Computed values

PBEsol + SOC gives SrAu2Al2 (space group P4/nmm) a resistivity rise at 300 K of 0.35 % per K, a resistivity at 77 K of 6.1 μΩ cm, a resistivity of 8nm wire along best of three axes at 300 K of 35 μΩ cm, a current weighted mean free path at 300 K of 5.1 nm, a Drude lifetime at 300 K of 8.0 fs and an electronic thermal conductivity by Wiedemann Franz at 300 K of 24 W/(m K).
r2SCAN+U gives beta-CrPO4 (space group Cmcm) (at 300 K) a lattice thermal conductivity of 33 W/(m K), an isotopically pure lattice thermal conductivity of 34 W/(m K), a lattice thermal conductivity in 100 nm grains of 18 W/(m K), a lattice thermal diffusivity of 13 mm²/s, an isochoric heat capacity of 2.52 MJ/(m³ K) and a heat capacity weighted anharmonic linewidth percent of frequency of 0.66.